1. (314̄4) twinning boundary in Re (hcp): PBEsol+SOC + Landauer transport (remark: the same calculation in r2SCAN missed its lab check) area-specific resistance 1.54 fΩ m², average electron reflection coefficient 60.0 %, Landauer conductance per unit area 0.3898 ×10¹⁵ S/m²
2. scission of SiH₂F₂* into SiHF₂* and H* on Si-terminated MnP-type RhSi(011) (cell axes ordered b < a < c): rev-vdW-DF2 (remark: the barrier may be too low, as DFT didn't follow the whole path) stretched Si-H bond length in the TS geometry (bond breaking) 2.06 Å, magnitude of the TS imaginary frequency with the slab atoms held fixed 96 cm^-1, net adsorbate charge at the transition state from Bader analysis 0.03 e, ZPVE correction to the forward barrier height -0.04 eV